Ta3B2C in Cmmm
functional: r2SCAN
formation energy: -0.72 eV per atom

Fm3̄m NbC(100)/P4/mmm NbRu(101)
functional: r²SCAN+rVV10
work of separation: 3.56 J/m²
shortest distance across: 2.18 Å
contact potential: -0.796 eV

W(110) on ZrO₂(101) (tetragonal zirconia type)
functional: r²SCAN+rVV10
remark: this method failed a lab check: a work of adhesion's change between two substrates
work of separation: 1.79 J/m²
work of adhesion (at most twice the metal's surface energy): 1.79 J/m²
contact angle: 123 degrees

Fm3̄m CaO(100)/Fm3̄m LiF(100)
functional: r²SCAN+rVV10
work of separation: 0.499 J/m²
shortest distance across: 2.01 Å
interface dipole: -0.567 eV